crystal, symmetry, case, measured, method, remark, result
ordered Ta0.5Nb0.5P, P-6m2, -, -, DFT (PBE), -, mean density of states in a window of roughly ±0.2 eV centred on EF 0.609 states/eV per atom; average Fermi velocity 3.470 10⁵ m/s
VPtSe4, P2/m, -, -, DFT (LDA), -, mean density of states in a window of roughly ±0.2 eV centred on EF 0.522 states/eV per atom; near-EF spin polarization 61.97 %; maximum spin magnetic moment on a single atom 1.174 μ_B
1T-tantalum diselenide, -, -, -, LDA+SOC, -, mean density of states in a window of roughly ±0.2 eV centred on EF 0.511 states/eV per atom; average Fermi velocity 5.473 10⁵ m/s
rock-salt TiC, Fm-3m, -, "shear modulus 186 GPa (single crystal, 298 K), Young's modulus 451 GPa (fcc), C11 500 GPa (NaCl structure), C12 113 GPa (NaCl structure), C44 175 GPa (cubic, single crystal, 298 K)", DFT (LDA), -, mean density of states in a window of roughly ±0.2 eV centred on EF 0.149 states/eV per atom; shear modulus (VRH average) 197.0 GPa; Hill-averaged Young's modulus 480.3 GPa; elastic tensor component C11 595.3 GPa; elastic tensor component C12 129.9 GPa; elastic tensor component C44 176.2 GPa
CdGeCO, R3m, -, -, DFT (PBEsol), -, mean density of states in a window of roughly ±0.2 eV centred on EF 0.452 states/eV per atom; average Fermi velocity 3.151 10⁵ m/s
L12 ScGa3, -, -, -, DFT (LDA), doubtful, mean density of states in a window of roughly ±0.2 eV centred on EF 0.434 states/eV per atom; average Fermi velocity 6.042 10⁵ m/s
TaWSe4, P-6m2, on the lattice of TaWS4, -, DFT (PBE), -, mean density of states in a window of roughly ±0.2 eV centred on EF 0.463 states/eV per atom
PtOTe, P3m1, -, -, PBE+rVV10L, doubtful, mean density of states in a window of roughly ±0.2 eV centred on EF 0.107 states/eV per atom
Zn2PbSb, Pm, -, -, DFT (LDA), -, mean density of states in a window of roughly ±0.2 eV centred on EF 0.406 states/eV per atom; average Fermi velocity 9.317 10⁵ m/s
ordered Ga1.5Al0.5NP, Cm, -1.6% uniaxial strain parallel to [010], -, DFT (PBEsol), -, mean density of states in a window of roughly ±0.2 eV centred on EF 0.049 states/eV per atom; E(ε) − E(0) 2.335 meV per atom; applied uniaxial stress (σ > 0 for tension) -2.921 GPa
Ag3In4, I4/mmm, -, -, DFT (PBEsol), -, mean density of states in a window of roughly ±0.2 eV centred on EF 0.331 states/eV per atom
Ni2Al, P-3m1, -, -, r²SCAN+rVV10, -, mean density of states in a window of roughly ±0.2 eV centred on EF 0.563 states/eV per atom